[DFT (r2SCAN)] low-density a-InGaZnO4 (ρ = 4.75 g/cm³), O atom (bonded to 1 In, 1 Ga and 1 Zn at 1.83 to 2.09 Å), defect-free, quenched sample 8 (remark: such values missed their lab check; a learned potential made the glass): C_Q (e²qQ/h) of ¹⁷O = -3.32 MHz, EFG asymmetry parameter η = 0.83